DFT results

Compound, Symmetry, System, Functional, Remark, Result
Ta3TiVC5 (tantalum titanium vanadium carbide), No. 160, -, DFT (r2SCAN), -, unit-cell parameter a 3.108 Å; c 37.72 Å
PbO (lead oxide), No. 186, "ultrathin sheet, 1 layer", rVV10, -, me* 0.62 m0
MgFeSn2O6 (magnesium iron tin oxide), No. 146, "neutral vacancy on the Sn sublattice (V_Sn) (site 1 of 2), 40-atom cell, from the pure elements", r2SCAN+rVV10, doubtful: it includes the strain energy of another functional's geometry, ΔEf 0.63 eV
intermetallic Ti5NbCo6, No. 71, "(010) slab, 9.7 Å film", DFT (PBEsol), -, electron work function 4.40 eV
IrGeSe, No. 4, "(100) slab, 11.2 Å film", hybrid DFT (HSE06), -, electron affinity 4.91 eV
rock-salt ScN, -, "Lu substitutional on Sc (Lu_Sc), 1 in 16", DFT (PBEsol), -, D(E) averaged from about 0.4 eV below to about 0.4 eV above EF 0.042 states/eV per atom
intermetallic Y3Cu2, No. 65, "(110) slab, 4.2 Å film", DFT (r2SCAN), -, D(E) averaged from about 0.2 eV below to about 0.2 eV above EF 1.065 states/eV per atom
intermetallic CaPtPdGa2, No. 119, "Sn substitutional on Ga (Sn_Ga), 1 in 10", DFT (r2SCAN), -, unit-cell parameter a 4.253 Å; c 10.54 Å; mean dopant–neighbour distance over the 5 closest atoms 2.650 Å; per-atom volume change ΔV/V0 2.303 %